DFT results

1. BaPbTa2O6 (P4/mmm), -1% biaxial strain in the (001) plane: v2-sregTM density of states within about 0.2 eV of the Fermi level 0.334 states/eV per atom
2. Pd1 Ta1 (R-3m): vdW-DF3-opt1 longitudinal speed of sound in a polycrystal 4.564 km/s, transverse speed of sound in a polycrystal 2.206 km/s, elastic Debye temperature 291.9 K
3. Ca1 In1 Si1 (P6₃/mmc), pressurized to 2 GPa: r2SCAN+SOC volume 22.1 Å³ per atom
4. C₁₂H₈O₄S₄ (C222₁), (001) plane strained biaxially by -1.2%: HSE06+D3(BJ) computed smallest direct gap 2.565 eV